{"formula": "Ag3GeS4", "sg": "I-42m", "xc": "r²SCAN", "colour CIELAB (L*)": 46, "colour CIELAB (a*)": -7, "colour CIELAB (b*)": -10, "colour CIELAB (C*)": 12}
{"formula": "Rb2SrP2O7", "sg": "C2/c", "xc": "r²SCAN", "bulk over shear modulus": 2.00, "longitudinal sound speed [km/s]": 4.57, "transverse sound speed [km/s]": 2.50, "mean sound speed [km/s]": 2.79, "Debye temperature [K]": 328, "minimum lattice thermal conductivity [W/(m K)]": 0.83}
{"formula": "Bi₂TeSeBr₂", "sg": "P3m1, trigonal", "xc": "r²SCAN + SOC", "valence spin splitting [meV]": 150, "conduction spin splitting [meV]": 240, "conduction spin splitting coefficient α [eV Å]": 2.2}
{"formula": "Fe2CoIr9", "sg": "P4/mmm", "xc": "r²SCAN", "nearest neighbours (Co–Ir) [Å]": 2.67, "nearest neighbours (Ir–Ir) [Å]": 2.67, "nearest neighbours (Fe–Ir) [Å]": 2.68}
{"formula": "La₂CuPuS₅", "sg": "Cmc2₁, orthorhombic", "xc": "r²SCAN", "site moments (Pu) [μB]": 4.68}
{"formula": "Sc₃ZrSn₂", "sg": "Cmmm, orthorhombic", "xc": "r²SCAN", "field gradient Vzz (Zr) [×10²¹ V/m²]": 3.68, "field gradient's asymmetry (Zr)": 0.15, "quadrupole coupling size (Zr) [MHz]": 15.6, "highest NQR line (Zr) [MHz]": 4.67, "field gradient Vzz (Sn) [×10²¹ V/m²]": 4.98, "field gradient's asymmetry (Sn)": 0.48}
{"formula": "IrAgB", "sg": "Fdd2", "xc": "r²SCAN", "bulk modulus [GPa]": 210}
{"formula": "Li₄Ni₃SnO₈", "sg": "C2/m, monoclinic", "xc": "r²SCAN+U", "field gradient Vzz (Sn) [×10²¹ V/m²]": -5.25, "field gradient's asymmetry (Sn)": 0.22}
{"formula": "MnOAt₂", "sg": "C2/m, monoclinic", "xc": "r²SCAN+U+rVV10", "states at the Fermi level per eV per atom of its element (Mn 3d)": 0.031, "states at the Fermi level per eV per atom of its element (O 2p)": 0.029, "states at the Fermi level per eV per atom of its element (At 6p)": 0.26}
{"formula": "Sc₃FeCo₂", "sg": "P4/mmm, tetragonal", "xc": "r²SCAN", "interband ε2 (3 eV)": 15, "interband ε2 (5 eV)": 9.4}
{"formula": "MnCo₅", "sg": "Cmmm, orthorhombic", "xc": "r²SCAN", "unscreened plasma energy of free electrons [eV]": 6.35, "least unscreened plasma energy over polarisations [eV]": 5.88, "lowest plasmon [eV]": 15.53, "sunlight absorbed by an opaque piece [%]": 35, "daylight through a 10 nm film [%]": 20, "width of hyperbolic range [eV]": 0.00}
{"formula": "potassium hexachloroniobate(V) (KNbCl₆)", "sg": "C2/c, monoclinic", "xc": "HSE06", "theoretical least direct gap [eV]": 3.27, "theoretical band gap with spin-orbit coupling [eV]": 3.22}